| Compound | Space group | System | Method | Remark | Result |
|---|---|---|---|---|---|
| β-Si3N4(0001) with 6.0 NH2 and 6.0 NH per nm² | - | Ti atom (in C4H14N3Ti; bonded to 3 N, and to N of the surface) of the adsorbed product of the step N-Ti(NMe2)3* + NH3 → N-Ti(NH2)(NMe2)2* + HNMe2 (earlier: Ti(NMe2)4 binds at N-H and loses NMe2 as HNMe2), coverage 0.67 per nm² | PBEsol ΔSCF on r2SCAN+rVV10 geometries | its lab check passed, but had no case like this; its calibration, in a metal, may not carry over; the product may have lower forms; less sure, as electrons probably drifted into a level that the hole pulls down; less sure for a transition metal in a compound | Ti 2p3/2 BE (vs. E_vac of the adsorbate-free surface, one-point calibration to experiment) 459.72 eV |
| a-Ga2O3 | - | O vacancy (charge +1; the missing O was bonded to 3 Ga; nearest metals Ga at 1.8 Å, Ga at 1.9 Å, Ga at 2.6 Å, Ga at 3.1 Å and Ga at 3.5 Å) | HSE06 on r2SCAN geometries | not checked against measurements; a learned potential made the glass; this form is never the stable one in HSE06 | standard deviation of the full EPR spectrum due to In, Ga and H hyperfine splittings 107.3 mT; rms EPR linewidth ΔB_rms (whole pattern, In, Ga and H hyperfine structure, top-contributing nucleus left out) 13.9 mT; spin-density participation ratio normalised to a cell of about 180 atoms 0.030 |
| aqueous conversion of [Cu(CH4N2O)(H2O)2]⁺ (T-shaped, singlet, ligand bound by 1 carbonyl O) to [Cu(CH4N2O)(H2O)3]⁺ (tetrahedral, singlet, ligand bound by 1 amide N) | - | balanced by liquid water; ligand, in any protonation state: urea | ωB97M-V/SMD//B3LYP-D4 with 12 explicit outer waters and a learned potential's vibrations | not checked against measurements; unsure by about 10 kJ/mol | change in standard Gibbs free energy at 25 °C 16.0 kJ mol⁻¹ |
| pristine rhodium (111) substrate | - | O atom (bonded to C and Si) of intact adsorbed Si(OEt)4, coverage = 1.01/nm2 | RPBE ΔSCF on r2SCAN+rVV10 geometries | not checked against measurements; the hole is probably overscreened in this small cell; a charge-transfer final state, so the main line may lie higher | core-level O 1s binding-energy shift (relative to O bonded to C and Si in gaseous Si(OEt)4, after adding the adsorbate-free surface's work function) 0.93 eV |
| aqueous oxidation of the Ge-Si bond of GeH-Si at a corner of a ten-atom cage cut from silicon and capped with H, as on a (111) face, with Si elsewhere (a cluster model of SiGe) by HO2⁻ | - | 1 M etchant, +3 explicit H2O, multi-step oxidation | r2SCAN-D4/SMD//B3LYP-D4 | this method missed its lab check; ωB97M-V's barriers for Ge and SiGe are far above those from measured etch rates | Gibbs energy of activation at 25 °C taken as the largest increase from the reactants or any preceding minimum 41.3 kJ mol⁻¹; per-bond log10 TST rate (rate in s⁻¹) for 1 M etchant at T = 25 °C 5.6 |
| layered hexagonal Al0.67Sc0.33N doped with 12.5 cat% Gd, held flat | - | zero stress, one Al26Sc16Gd6N48 special quasirandom structure (SQS) | HSE06 on r2SCAN+rVV10 geometries | this method missed its lab check; 4f levels left out | computed bandgap energy (counting any defect levels) 2.13 eV |
| bare TiN(100) vs. a-SiO2, σ(OH) = 4.1 nm⁻² | - | initial uptake of HfCl4 after the inhibitor acetylacetone (enol) (100 Pa; a layer with a one-molecule gap in each cell wherever it stays), p_precursor = 10 Pa | transition-state theory on optB88-vdW//r2SCAN+rVV10 (no better than guessing on published processes) | r2SCAN+rVV10 missed its lab check on sticking probabilities; first steps on ideal surfaces, not a film's selectivity; one patch of a glass that a learned potential made; the slab has a lower form; this approach missed its lab check on selectivity; uptake on TiN(100) is rough | lg of the uptake rate on TiN(100) relative to that on SiO2, at 150 °C 0.0; lg of the uptake rate on TiN(100) relative to that on SiO2, at 250 °C 0.0; lg of the uptake rate on TiN(100) relative to that on SiO2, at 350 °C 0.1 |
| the gas-phase reaction La(vinyl)3 → LaH(vinyl)2 + C2H2 | - | - | CCSD(T)//PBE0-D3(BJ) | not checked against measurements; the saddle lies below the separated products | ΔH^‡(298 K), single step 150.1 kJ mol⁻¹ |
| reaction Rh(OH)3(g) → Rh(OH)2(g) + OH(g) | - | - | ωB97M-V//ωB97X-D3(BJ) | not checked against measurements; unsure, as CCSD(T) disagrees | bond dissociation energy (BDE) at 0 K 2.53 eV |
| clean (111) surface of copper | - | reaction HfCl4 → HfCl3* + Cl* at a full inhibitor layer of trichloro(propyl)silane (bound by Si(nPr)Cl3 → SiC3H7Cl2* + Cl*; 2.0 per nm²), less one molecule per cell,, slab cell with a surface area of 1.48 nm² | optB88-vdW//r2SCAN+rVV10 | not checked against measurements | apparent activation energy relative to the separated reactants -0.80 eV; energy barrier with respect to the adsorbed state 0.44 eV; TS energy on the inhibited surface relative to that on the uninhibited surface, each at its best site -0.10 eV; ΔE_rxn (separated reactants → adsorbed products) -0.99 eV |
| CO2 adsorbate on Mo(110) | - | - | rev-vdW-DF2 | - | ΔZPE of adsorption -0.02 eV; net QTAIM charge on the adsorbate -1.47 e; adsorption-induced work function shift Δφ for a surface area of 1.12 nm² per adsorbate 0.22 eV; wavenumber of the stiffest harmonic adsorbate mode 1035 cm^-1 |
| zinc blende SiGe | - | vanadium interstitial, chemically ordered alloy, total spin moment of 3 μ_B in the +2 charge state and 4 μ_B in the +1 charge state | r²SCAN | such energies were too low in their lab check | vertical emission energy for radiative electron capture at charge state +2 0.51 eV; vertical optical transition energy for electron ionization at q = +1 0.54 eV; vertical PL energy, valence band hole captured by the defect at q = +1 0.23 eV; vertical optical ionization energy, hole to the valence band, initial charge state +2 0.26 eV |
| non-crystalline InGaZnO4 formed by cooling at 270 kelvin per picosecond | - | Zn atom (neighbours O at 1.97, 1.99 and 2.07 Å; H at 1.63 Å; nearest metal Zn at 2.91 Å; 1.63 Å from the defect) at an O vacancy holding two H (charge +2; as one H on metal and a hydroxyl; the missing O was bonded to 2 In and 2 Zn; nearest metals Zn at 1.7 Å, Zn at 1.9 Å, In at 2.9 Å, In at 3.4 Å and Ga at 3.5 Å) | r²SCAN | such values missed their lab check; a learned potential made the glass; includes a lasting rearrangement of the glass | nuclear quadrupole coupling constant C_Q of ⁶⁷Zn -17.9 MHz; EFG asymmetry parameter η 0.87 |
| ruthenium aluminide | No. 221 | fully relaxed (110)[001] shear deformation | r²SCAN | run without spin, though a magnetic state lies lower at the highest stress | normal strain εn across the shear plane at γ = 1.4% 0.0 %; normal strain εn across the shear plane at γ = 3.5% 0.2 %; normal strain εn across the shear plane at γ = 7% 0.7 %; normal strain εn across the shear plane at γ = 10.5% 1.5 %; normal strain εn across the shear plane at γ = 14% 2.5 %; normal strain εn across the shear plane at γ = 17.5% 3.6 % |
| initially clean amorphous Al2O3 after adsorption of 9.9 HCl/nm² | - | reaction HCl(g) → HCl(surface, split or whole), A = 1.11 nm² per surface cell | rev-vdW-DF2//r2SCAN+rVV10 | not checked against measurements; a rebuilt layer, which a real surface needn't reach; one patch of a glass that a learned potential made | mean reaction energy between zero coverage and this coverage -1.00 eV; incremental reaction energy, averaged from 7.2 per nm² up to this coverage -0.48 eV |
| amorphous In-Ga-Zn-O (In:Ga:Zn = 2:1:1) | - | O atom (bonded to 1 In, 1 Ga and 2 Zn; 2.81 Å from the defect) at an O vacancy holding one H (charge -1; as H on metal; the missing O was bonded to 1 Ga and 2 Zn; nearest metals Zn at 1.6 Å, Ga at 1.6 Å, Zn at 2.2 Å, Zn at 2.6 Å and In at 3.3 Å) | LAK on r2SCAN geometries | such values missed their lab check; a learned potential made the glass; the structure isn't a minimum in HSE06; it may ionize in a larger cell; metals trap two of the electrons, and in HSE06 such forms are almost never as stable as charge +1 | ¹⁷O QCC (C_Q) 3.68 MHz |
| amorphous SiO2 with 4.1 Si-CH3 per nm² | - | C atom (in a molecule with no bond to the surface; bonded to 2 H, O and C; one of 3 alike) of intact adsorbed (3-aminopropyl)triethoxysilane, coverage 0.69 per nm² | PBEsol ΔSCF on r2SCAN+rVV10 geometries | not checked against measurements; one small patch, and a learned potential made the glass | core-level C 1s binding-energy shift (relative to C bonded to 2 H, O and C in gaseous APTES) -0.25 eV |
| elementary step CH3C(CH3)NH* → CH3C(CH3)N* + H* on the N-terminated (10-11) surface of ε-phase TaN | - | - | rev-vdW-DF2 | this method missed its lab check | Ea from the adsorbed reactant 1.47 eV; energy of the activated complex relative to the reactant in the gas phase -1.52 eV |
| gas-phase dissociative electron attachment e⁻ + Ru(Me-amd)2(CO) → Ru(Me-amd)(CO) + Me-amd⁻ | - | Me-amd: N,N'-dimethylacetamidinato | ωB97M-V//ωB97X-D3(BJ) | not checked against measurements | thermochemical threshold at 0 K 1.85 eV |
| sinoite (disilicon dinitride oxide) | - | pair made of a H interstitial and antisite O on the N sublattice, charge -1, spin 1/2, about C1 symmetry, nucleus: N with 3 Si at 1.69 to 1.82 Å, 1.82 Å from the atom with the most spin | HSE | this charge is never the stable one | local p-channel spin population (PAW-sphere projection) 0.054 electrons |
| zinc-blende BP | F-43m | C on B's site, neutral, 1 unpaired electron | r²SCAN | - | d_C–P (4 nearest P) 1.94 Å |
| reaction Mo(N(CH3)2)* → Mo* + N(CH3)2* on Si-terminated hexagonal MoSi2(10-11) | - | - | harmonic transition-state theory on RPBE//rev-vdW-DF2 | the saddle has no imaginary mode on a rigid slab | base-10 logarithm of the forward reaction rate constant in s⁻¹ at 200 °C 0.9; base-10 logarithm of the forward reaction rate constant in s⁻¹ at 300 °C 2.8; base-10 logarithm of the forward reaction rate constant in s⁻¹ at 400 °C 4.2; log10 of the reverse rate constant in s⁻¹ at 300 °C, per site at unit coverages 10.6 |
| Be–Rh pair (neutral atoms, isolated) | - | head-on impact, CM-frame energies, lowest electronic state obtained | scalar-relativistic CCSD(T) | not checked against measurements | distance of closest approach at 1 eV 1.428 Å; distance of closest approach at 3 eV 1.347 Å; distance of closest approach at 10 eV 1.187 Å; distance of closest approach at 30 eV 0.982 Å; distance of closest approach at 100 eV 0.752 Å; distance of closest approach at 300 eV 0.544 Å |
| gas-phase dissociative electron attachment e⁻ + ZnMe(GeH3) → Zn(GeH3)⁻ + CH3 | - | - | B2GP-PLYP-D3(BJ)//ωB97X-D3(BJ) | not checked against measurements | thermochemical threshold at 0 K 1.50 eV |